DFT results

Crystal; Space group; Theory; Remark; ΔH_mix relative to Li2O (P42/mnm) and Ag2O (P42/mnm) [meV/atom]
LiAgO (lithium silver oxide); No. 65; DFT (LDA); doubtful: the cell and its end members may not have kept one structure; -44.63